BaHfBi2 (R-3m), +2% biaxial strain in the (0001) plane / PBEsol / D(E) averaged from about 0.2 eV below to about 0.2 eV above EF: 0.251 states/eV per atom / average Fermi velocity: 5.484 10⁵ m/s / E_strained − E_unstrained: 4.833 meV per atom / avg. in-plane stress (+ = tension): 1.145 GPa
Ti2VCN2 (I4/mmm) / PET-OMAD-S (machine-learned potential) / shear modulus (VRH average): 177.0 GPa / E_Hill: 437.2 GPa / c11: 536.5 GPa / c12: 203.5 GPa / c13: 126.3 GPa / c33: 500.2 GPa
VNiSi (P63/mmc) / SOGGA / D(E) averaged from about 0.2 eV below to about 0.2 eV above EF: 0.929 states/eV per atom
Na2ClI (I-42d) / PBEsol / average ε∞: 2.481 / mean long-wavelength refractive index: 1.575 / birefringence Δn (ne − no): 0.004
α-O (C2/m), at 4.5 GPa / r²SCAN+SOC / magnetization M: 1.00 μB/atom
ScSbO3 (R3m) / r2SCAN / E_f: -2.62 eV per atom
La2AgF8 (C2/m) / r2SCAN / cell volume per atom: 16.6 Å3/atom
ScZrAl4 (F-43m) / PBEsol (remark: without LO-TO splitting) / highest phonon wavenumber at q = 0 (without LO–TO splitting): 484 cm-1